Calculated properties

| Formula | Functional | Result |
|---|---|---|
| gaseous [GaI]2 | PBE0-D3(BJ) | central-atom-to-ligand Ga-I distance 2.881 Å; intrinsic atomic orbital (IAO) charge of the central Ga atom 0.18 e; QTAIM charge on the central Ga 0.58 e; distance between the two central atoms 3.969 Å |
| ligand-exchange pathway from GaF₃ + AlI₃ to GaF₂I + AlFI₂ in the gas phase | ωB97X-D3(BJ) | newly formed Ga–I bond distance in product 1 2.41 Å; Mayer bond index for the Ga-I bond formed in the first product 1.22; q_Hirshfeld(Ga) in product 1 0.63 e; Al-F bond length in the second product (bond formed by the reaction) 1.64 Å; Mayer's bond order for the new aluminum-fluorine bond in the second-listed product 1.14; charge on the aluminum centre in the second product by Hirshfeld partitioning 0.50 e |